According to HSE, KYBe4N4 (space group I4/mcm) has a calculated energy gap of 2.45 eV.
According to r2SCANh, AgInGeS4 (space group #82) has a calculated energy gap of 2.58 eV.
According to HSE, Na3MgNbO5 (space group #2) has a calculated energy gap of 5.50 eV.
According to r²SCAN, LiScO2 (space group R-3m) has a calculated energy gap of 4.43 eV.
At the r²SCAN level, CsBaF3 (space group #194) shows a calculated energy gap of 4.91 eV.
At the HSE level, In2Se2S (space group #8) shows a calculated energy gap of 1.60 eV.
According to r2SCAN+rVV10, VO2(OH) (space group #19) has a calculated energy gap of 2.98 eV.
At the GW (G0W0@r2SCAN) level, FrBaCl3 (space group I4/mcm) (start: r²SCAN) shows a calculated energy gap of 7.75 eV.
According to HSE, K2SO3 (space group #164) has a calculated energy gap of 6.40 eV.
According to HSE, K2Ag4Se3 (space group #12) has a calculated energy gap of 0.63 eV.
According to r²SCAN, MgMn2Ni3Sb3 (space group #44) has a calculated energy gap of 0.00 eV.
According to HSE, Cs2TeF6 (space group #225) has a calculated energy gap of 5.44 eV.
According to r2SCAN+rVV10, Tl4InO2Br3 (space group P-4m2) has a calculated energy gap of 1.36 eV.
According to r2SCAN+rVV10, MnGa2 (space group #139) has a calculated energy gap of 0.00 eV.
At the HSE level, Ba2Lu2ZrO7 (space group #12) shows a calculated energy gap of 4.25 eV.
At the HSE level, La2Th5O13 (space group R-3m) shows a calculated energy gap of 5.57 eV.